crystal & system & functional & remark & Δz between the facing atomic planes of layers 1 and 2 (bottom layer = 1) [Å] & Δz between the facing atomic planes of layers 2 and 3 (bottom layer = 1) [Å] & Δz between the facing atomic planes of layers 3 and 4 (bottom layer = 1) [Å] & Δz between the facing atomic planes of layers 4 and 5 (bottom layer = 1) [Å] & Δz between the facing atomic planes of layers 5 and 6 (bottom layer = 1) [Å] & Δz between the facing atomic planes of layers 6 and 7 (bottom layer = 1) [Å] \\
\hline
multilayer MoS₂ (layers: 7, stacking: AbA BcB CaC AbA BcB CaC AbA) & sites lettered from the bottom, anions in capitals & optB86b-vdW & not checked against measurements & 3.036 & 3.035 & 3.035 & 3.035 & 3.035 & 3.036 \\